{"formula": "amorphous In-Ga-O with In:Ga = 1:2", "case": "O atom (bonded to 1 In and 2 Ga at 1.84 to 2.17 Å), melt-quench model no. 4, without defects", "xc": "HSE06 on r2SCAN geometries", "remark": "such values missed their lab check; a learned potential made the glass", "nuclear quadrupole coupling constant C_Q of ¹⁷O [MHz]": 6.13}
{"formula": "freestanding ZrO2 membrane with (010) faces and 6 cation layers, derived from the polar oIII polymorph (Pca2_1)", "case": "P ∥ c, bare 2×1 surface cell (54 Å²), 1 Ge_Zr in the middle of the film", "xc": "LDA on r2SCAN+rVV10 geometries", "remark": "not checked against measurements", "Ge dopant formation energy with rutile GeO2 as source and monoclinic ZrO2 as sink [eV per Ge]": 0.404, "vacuum-level step change abs(ΔE_vac(doped) − ΔE_vac(undoped)) [eV]": 0.18}
{"formula": "Ru(EtCp)2 adsorbed on hydroxylated β-Ga2O3(010), with 5.8 terminal OH and 5.8 bridging OH per nm²", "case": "0.73 intact molecules per nm²", "xc": "r2SCAN+rVV10", "smallest interatomic distance between non-bonded adsorbate Ru and surface H atoms [angstrom]": 2.88, "largest Δd(Ru-C) on adsorption [angstrom]": 0.012}
{"formula": "(001)-oriented silicon with a chemisorbed hydrogen adlayer (2×1 reconstruction)", "case": "reaction GeCl4(g) + H* → GeCl3* + HCl(g) (exchange with a surface group; the two bonds swap partners) at a surface Ge atom next to Si, periodic cell with a 2.36 nm² cross section", "xc": "r2SCAN+rVV10", "zero-point vibrational energy (ZPVE) correction to the adsorption energy prior to reaction [eV]": 0.02, "zero-point energy correction to the reaction energy (separated reactants to separated products) [eV]": -0.04}
{"formula": "the aqueous cleavage of the Si-Si bond of SiH(OH)-Si on an edge of a ten-atom cage cut from silicon and capped with H, as on a (100) face (a cluster model of silicon) by water (helped by H3PO4)", "case": "3 further explicit waters, etchant at 1 mol/L, associative path", "xc": "r2SCAN-D4/SMD//B3LYP-D4", "remark": "this method missed its lab check; in ωB97M-V/SMD it lies below a neighboring minimum, so is no barrier from that side", "Gibbs free energy of the first transition state (Si-O bond formation and 2 H transfers) relative to the separated reactants at 25 °C [kJ mol⁻¹]": 68.1}
{"formula": "rutile MgF2", "sg": "P42/mnm", "case": "Se incorporated on the F sublattice", "xc": "DD-RSH-CAM", "remark": "a charge may not be stable; the carriers may be the host's own; the host's gap may be too wide; this method missed its lab check", "trap level Et − Ev (4+/3+) [eV]": 4.05, "trap depth Ec − Et (4+/3+) [eV]": 10.17}
{"formula": "SH-treated Si dangling bond (N3 back-bonded) near the Si3N4/GaN interface on the polar faces", "case": "Si3N4/GaN interface #2 (N-polar, (000-1)), 5.1 Å on the amorphous Si3N4 side", "xc": "hybrid DFT (HSE06)", "remark": "one site in one model; the site was built around H, so may be tight; a lower structure may be missing; the passivant also bonds to other atoms; its rebonding leaves an atom further out short of a bond; its depth differs with its charge; not checked against measurements", "SH removal energy to a free SH radical with EF at the GaN valence-band maximum [eV]": 4.37, "binding energy relative to an isolated SH radical (positive if bound), EF at the middle of the GaN gap [eV]": 2.75}
{"formula": "amorphous Ga-Zn-O with Ga:Zn = 1:1", "case": "O atom (bonded to 1 Ga and 3 Zn at 1.94 to 2.15 Å), melt-quench model no. 8, without defects", "xc": "HSE06 on r2SCAN geometries", "remark": "such values missed their lab check; a learned potential made the glass", "nuclear quadrupole coupling constant C_Q of ¹⁷O [MHz]": 2.47}